Computed values

A N_O center in orthorhombic N2OSi2 (space group Cmc21) (overall spin moment 1 μB when the defect charge is 0, 0 μB when it is -1) was studied in HISS (remark: this method missed its lab check), where its transition level ε(0/−) measured from the VBM equals 2.67 eV and its transition level ε(0/−) measured down from the CBM equals 4.76 eV. Within HSE06 on r²SCAN geometries, an O atom (bonded to 2 Ga and 1 Zn; 2.88 Å from the defect) at an O vacancy holding one H (charge -1; as H on metal; the missing O was bonded to 2 In and 2 Zn; nearest metals Zn at 1.7 Å, Zn at 1.9 Å, In at 2.4 Å, Zn at 2.5 Å and Ga at 3.2 Å) in amorphous In-Ga-Zn-O (In:Ga:Zn = 3:1:1) (remark: such values missed their lab check; a learned potential made the glass; it may ionize in a larger cell; metals trap two of the electrons, and in HSE06 such forms are almost never as stable as charge +1; includes a lasting rearrangement of the glass) is found to have a ¹⁷O quadrupolar coupling constant C_Q of 4.56 MHz. Within HSE06, an adatom of Ni on free-standing monolayer GeSe (puckered) (remark: the same atoms are lower as another defect; such sites, shapes and spins missed their lab check) is found to have a height of the Ni atom above the outermost atomic plane (q = +1) of 0.63 angstrom, a Bader charge of the Ni atom in charge state +1 of 0.28 e, a net spin magnetic moment (q = 0) of 0.0 μ_B, a nearest-neighbor distance of the Ni atom (to Se) in the 0 charge state of 2.23 angstrom, a Bader charge of the Ni atom in charge state 0 of -0.05 e and a net spin magnetic moment (q = -1) of 1 μ_B. The band of the symmetric C-H stretch of CH3 bonded to C (the lower in wavenumber of 2 such; one mode per cell) at the reacting site after the step ZnEt2 → ZnEt* + Et* on bare Ir(111) (1.0 nm² cell) was studied in PBEsol (remark: not checked against measurements; the product may have lower forms), where its IIR per cell (E ⊥ surface) equals 1.4 km/mol. Al(CH3)Cl adsorbed on Al/Cu-terminated θ-CuAl2(101) was studied in RPBE//rev-vdW-DF2 (remark: the same calculation in rev-vdW-DF2 missed its lab check), where its ΔE_form (ref. Al(s), CH4(g), HCl(g), H2(g)) equals -0.77 eV. a-SiOₓ with x = 1.75 and one extra Co atom (charge state q = +1, arithmetic mean over cells) was studied in r²SCAN+rVV10 on r²SCAN geometries (remark: not checked against measurements; the glass is a bond-switching model), where its activation barrier for moving 10 Å from the ground-state site equals 0.82 eV. Within HSE06+rVV10 on r²SCAN+rVV10 geometries, lone hafnium atom on a free-standing one-layer 1H-MoTe2 membrane with one missing Te atom in the top face (remark: the same calculation in r2SCAN+rVV10 missed its lab check) is found to have an Eb at the lowest-energy site, relative to the free atom (positive = bound) of 7.52 eV, an energy at the penetration transition state, referenced to the free atom of -5.91 eV, a relative energy of the deepest site (zero: adatom on pristine sheet) of -5.30 eV and an energy difference between the penetration transition state and an adatom on the pristine sheet, positive if the transition state is higher of -3.70 eV. Pt-substituted C54-TiSi2(131) (one Ti site, 0.6 Å below the Si/Ti-terminated surface) (a < b < c setting) was studied in BEEF-vdW on rescaled rev-vdW-DF2 geometries (remark: the same calculation in rev-vdW-DF2 missed its lab check on pure metals), where its ΔE_sub (Pt from Pt(s), Ti to Ti(s)) equals 0.13 eV and its segregation energy ΔE_seg referenced to a like site 4.6 Å beneath the surface (negative values favour this site) equals -0.80 eV. MgCp2 adsorbed on bare monoclinic ZrO2(-111) (undissociated, 0.75 molecules/nm²) was studied in r²SCAN+rVV10 (remark: partly dissociated, with a bond stretched by over 18%), where its E_def,surf equals 1.64 eV, its E_def(adsorbate) equals 3.37 eV, its interaction energy between the deformed adsorbate and the deformed surface equals -7.51 eV and its non-local van der Waals contribution to the adsorption energy equals -0.86 eV. Ordered Al-for-Ti substitution (1 per 8 Ti sites) in NTi (space group Fm-3m) (neutral Ti7AlN8 cell of symmetry Fm-3m, in tension along [100], other stresses relaxed) was studied in r2SCAN, where its transverse strain ε⊥ orthogonal to [010] and the load under an applied tensile strain of 15% equals -2.2 %, its transverse strain ε⊥ orthogonal to [010] and the load under an applied tensile strain of 17.5% equals -2.5 % and its transverse strain ε⊥ orthogonal to [010] and the load under an applied tensile strain of 20% equals -2.7 %. Within r²SCAN on r²SCAN+rVV10 geometries, intact adsorbed MoO2Cl2 on (10-10) surface of AlN with one OH group bound to each outermost aluminum atom and one hydrogen atom to each outermost nitrogen atom (surface coverage 1.08 nm⁻²) (remark: the surface is metastable, as it has a lower form) is found to have a ΔVL on adsorption with respect to the adsorbate-free substrate of 1.22 eV. Within r2SCAN, the Mn_Ga–V_Ga pair in wurtzite GaN (lowest-energy configuration for each charge state) (remark: the spin is unsure; not checked against measurements) is found to have an algebraically smallest eigenvalue of Pij, the elastic dipole tensor, in the 0 charge state (positive if the crystal expands) of -2.0 eV, a median of the three elastic dipole tensor eigenvalues for the defect with charge 0 (positive when the crystal tends to expand) of 4.0 eV and a largest principal value of the elastic dipole tensor in charge state 0 (positive for lattice expansion) of 4.4 eV. Within r²SCAN+rVV10, the reaction O-Ni(acac)* + H2 → O-NiH* + Hacac (co-reactant's ligand exchange; following O-H* + Ni(acac)2 → O-Ni(acac)* + Hacac; the grafted Ni is bonded to one O and one OH of the surface) on hydroxylated α-cristobalite SiO2(101) with 4.9 single silanols per nm² (1.63 nm² surface cell) is found to have a d(Ni-H) of the new bond, product of 1.51 angstrom. An In atom (bonded to 5 O; 2.61 Å from the defect) at an O vacancy holding one H (charge +1; as H on metal; the missing O was bonded to 2 In and 1 Ga; nearest metals Ga at 1.7 Å, In at 2.4 Å, In at 2.6 Å, In at 3.3 Å and In at 3.6 Å) in amorphous In-Ga-Zn oxide (In:Ga:Zn = 4:1:1) was studied in r2SCAN (remark: not checked against measurements; a learned potential made the glass; without the cell's charged background, about 0.2 eV higher per unit of positive charge; with the core hole its sign may differ), where its initial-state contribution to the In 1s binding energy shift from the average over In atoms in the defect-free film equals 0.26 eV and its defect-induced initial-state shift in the In 1s binding energy of the same atom equals 0.22 eV. Within transition-state theory with Eckart tunneling on PW6B95-D3(BJ)//ωB97X-D3(BJ), the gas-phase protolysis MnCp2 + CH3OH → Mn(CH3O)Cp + CpH (remark: the same calculation in ωB97M-V missed its lab check on rates; a ground state's spin is unsure) is found to have a log10(k∞/cm³ molecule⁻¹ s⁻¹) at 100 °C of -19.1, a log10(k∞/cm³ molecule⁻¹ s⁻¹) at 200 °C of -18.0, a log10(k∞/cm³ molecule⁻¹ s⁻¹) at 300 °C of -17.2 and a log10(k∞/cm³ molecule⁻¹ s⁻¹) at 400 °C of -16.7. The C_As–Ga_As pair in zinc-blende AsGa (space group F-43m) (charge +1, atom: As with 4 Ga at 2.45 to 2.50 Å, 4.2 Å from the defect) was studied in PBEsol ΔSCF on r²SCAN geometries (remark: such values missed their lab check; the ground state's spin is unsure; one k-point can split like atoms by about 0.3 eV; less sure, as charge may have moved towards the hole), where its ΔEB(As 3d) relative to the perfect crystal equals 0.23 eV. near-interfacial V_O defect containing 2 added H atoms, a-Al2O3 on a-SiO2 (0.5 Å from interface 1 on the amorphous SiO2 side) was studied in HISS (remark: one site in one model; the passivant doesn't stay bonded at the defect; includes a wider rearrangement of the stack; an unsure charge correction; the same calculation in HSE06 missed its lab check), where its thermodynamic transition level ε(+4/+2) relative to the valence band maximum of amorphous Al2O3 equals 2.45 eV. Within PBEsol on HSE06 geometries, the W_Hf–O_i pair in HfO4Zr (space group Pc) (polar orthorhombic phase, Hf and Zr in alternate (001) planes, charge -1, spin 1/2, about C1 symmetry, nucleus: O with 1 W at 1.97 Å, 1 Hf at 2.07 Å and 1 Zr at 2.28 Å, 1.97 Å from the atom with the most spin) is found to have a ¹⁷O isotropic hyperfine coupling constant of 3.25 MHz, an anisotropic part b of the ¹⁷O hyperfine interaction (A∥ = a_iso + 2b) of -5.24 MHz, a ¹⁷O nuclear quadrupole coupling e²Qq/h of -2.15 MHz and a ∫(ρ↑ − ρ↓) dV over the atom's Voronoi cell of 0.044 electrons. Within HSE06, H interstitial near the o-HfO2(100)/a-SiO2 interface (d = 1.0 Å from interface 2 into a-SiO2, bonding: 1 O (q = +1), 1 Hf + 1 Si (q = -1)) (remark: one site in one model; the H stays a proton, with its electrons on the stack's own atoms; this method missed its lab check) is found to have a Fermi contact coupling of 177Hf at the atom carrying the most spin, charge state 0 of 142.0 MHz. Within PBEsol on r²SCAN geometries, vacancy-mediated sodium diffusion in orthorhombic RhSi (space group Pnma) (Si-substitutional, in a pair with V_Si, axes chosen so that c > a > b) (remark: not checked against measurements; the host rearranges differently round the pair and the lone vacancy) is found to have a solute–vacancy binding energy (positive = attractive) of 0.47 eV. tetragonal (P42/nmc) Hf0.5Zr0.5O2 with Ba on 3.12% of the cation sites and compensating vacancies on 1.56% of the O sites (clamped to the polar phase's (111) plane at -2% biaxial strain, in its own lowest orientation, one quasi-random Zr16Hf15BaO63 cell) was studied in PBEsol (remark: the same calculation in r2SCAN+rVV10 missed its lab check; the tetragonal cell is distorted, and is tetragonal only on average), where its total energy difference with respect to the Pca2_1 ferroelectric film equals 8.8 meV per formula unit. Within HSE06 (partly with r²SCAN force constants) + T-matrix and Boltzmann transport, a Sn_Ga center in rhombohedral GaInO4Zn (space group R3m) (ordered model, q = +1, n_def = 1×10²⁰ cm⁻³, without phonon-carrier scattering) (remark: the same calculation in r2SCAN missed its lab check on dopants that give free carriers; the real, disordered material conducts heat much less well) is found to have a mean rate of pure mass-difference scattering of phonons by defects at 1.5 THz of 0.29 ns⁻¹. A Zn atom (neighbours O at 1.89, 1.98, 2.01 and 2.48 Å; nearest metal Ga at 2.90 Å; 3.95 Å from the defect) at interstitial H (charge +1; as a hydroxyl; nearest metals Ga at 2.4 Å, Zn at 2.6 Å, Zn at 2.6 Å, Ga at 2.8 Å and Zn at 3.1 Å) in amorphous In-Ga-Zn oxide (In:Ga:Zn = 1:3:6) was studied in LAK ΔSCF on r²SCAN geometries (remark: not checked against measurements; a learned potential made the glass; without the cell's charged background, about 0.2 eV higher per unit of positive charge), where its Zn 2p binding energy relative to the average for zinc in the defect-free film equals 1.08 eV. Within PW6B95-D3(BJ)//ωB97X-D3(BJ), the entrance-channel complex of the gas-phase oxygen transfer NiCl2 + N2O → NiOCl2 + N2 (spin triplet) (remark: not checked against measurements) is found to have an enthalpy at 298 K with respect to the infinitely separated reactants of -24.5 kJ/mol.